Computed values

[optB88-vdW//rev-vdW-DF2] SiH4* → SiH3* + H* on the Ni/Si-terminated NiSi(010) surface (lattice parameters b < a < c) (remark: not checked against measurements; a pose with a barely broken bond is lower): reaction energy with each species adsorbed separately = -0.56 eV
[optB88-vdW//rev-vdW-DF2] cyclo[CH2CH2CH2CH2CH2CH2CH2CH2]_ads → cyclo[CH2CH2CH2CH2CH2CH2CH2CH]_ads + H_ads at the iridium (211) surface (remark: not checked against measurements): reaction energy with each species adsorbed separately = -0.54 eV
[r2SCAN+rVV10//rev-vdW-DF2] the reaction SiClOCH3* → SiOCH3* + Cl* on Si-terminated TaSi2(10-12) (remark: not checked against measurements): reaction energy with each species adsorbed separately = -0.51 eV
[RPBE//r2SCAN+rVV10] α-cristobalite SiO2(101) surface with 4.9 single silanol groups/nm², reaction O-AlCl2* + OH → O-AlCl(OH)* + Cl (ligand's substitution by a radical; following O-H* + AlCl3 → O-AlCl2* + HCl; the grafted Al is bonded to one O and one OH of the surface), cell area 1.63 nm² (remark: not checked against measurements): ΔE from infinitely separated reactants to infinitely separated products = -0.64 eV, net energy change for adsorption plus surface reaction, starting from separated reactants and excluding product desorption = -0.77 eV, E_des of the gas-phase product = 0.13 eV